r²SCAN+rVV10 run on La4Bi2SbAs [P2/m] finished: interband ε2 (0.5 eV) = 6.6, interband ε2 (0.75 eV) = 12, interband ε2 (1 eV) = 12, interband ε2 (1.25 eV) = 12, interband ε2 (1.5 eV) = 11, interband ε2 (2 eV) = 8.2